According to r2SCAN with HSE06 band edges, Co on top of Si (111) has an electron barrier height of 0.689 eV and a hole barrier height of 0.430 eV. When Co on Si is measured, the Schottky barrier for electrons is 0.81 eV (single crystal, (111) face, clean cleaved surface, C-V).
At the r2SCAN+rVV10 with HSE06 band edges level, bcc Nb (110) on top of tetragonal ZrO2 (001), fit 3 (remark: this method failed a lab check: a barrier's change between two metals on one substrate) shows an electron barrier height of 1.02 eV and a hole barrier height of 4.67 eV.
According to r2SCAN+rVV10 with HSE06 band edges, bcc Mo (110) on top of tetragonal CuGaSe2 (110), fit 2 (remark: this method failed a lab check: a barrier's change between two metals on one substrate) has an electron barrier height of 0.148 eV and a hole barrier height of 1.22 eV.
According to r2SCAN+rVV10 with HSE06 band edges, hexagonal Ti (0001) on top of cubic BAs (111)B (remark: this method failed a lab check: a barrier's change between two metals on one substrate) has an electron barrier height of 1.01 eV and a hole barrier height of 0.743 eV.